When In2SeS (space group Pmn2_1) is calculated with LDA, the CBM effective mass is 0.10 mₑ.
When K4Ta3BiO12 (space group Im-3m) is calculated with MACE-MPA-0 (machine-learned potential), the bulk modulus B_0 is 149 GPa.
We ran vdW-DF-C09 on the Ir2RhCo3(11-20) surface (space group P3m1) (6.6 Å film) and found that its net spin moment is 0.88 μB per atom.
When neutral V_Sb in double perovskite Cs2NaSbCl6 (space group Fm-3m) (40-atom cell, from the pure elements) is calculated with r²SCAN, the energy of formation is 5.31 eV.